Formula; Space group; Case; Functional; Remark; net spin moment [Bohr magnetons per atom]
hexagonal BFeTa(10-10) surface; P-62m, No. 189; t_film = 10.2 Å; r2SCAN meta-GGA; doubtful; 0.25
AlCoFe4; -; thin film exposing the (110) face, thickness ~8 Å, In replacing the outermost Al atoms; DFT (PBEsol); -; 1.83
tetragonal Fe3MnNi(110) surface; I4mm, No. 107; t_film = 9.8 Å; r2SCAN meta-GGA; -; 2.64
trigonal F6NiSn2; P-3, No. 147; atomically thin sheet, layer count 1; r2SCAN meta-GGA; -; 0.22